Simulation summary

We ran SevenNet-l3i5 (machine-learned potential) on Pt substituting for Ti in LiSrTiH6 [F-43m] (1 in 4) and found that its substitution energy E_sub is -1.6 eV.
When a Ta dopant on a W site in WMoSe4 [P-6m2, no. 187] (1 in 4) is calculated with PBE+D3(BJ) (remark: doubtful), the substitution energy E_sub is -0.7 eV.
We ran GGA-PBE on Al at a substitutional site in fcc Ni (1 in 27) and found that its substitution energy E_sub is -1.6 eV.
We ran r2SCAN+D3(BJ)-ATM on a N dopant on an O site (site 1 of 2) in MgSb2O6 [P4_2/mnm, no. 136] (1 in 24) and found that its substitution energy E_sub is 4.6 eV.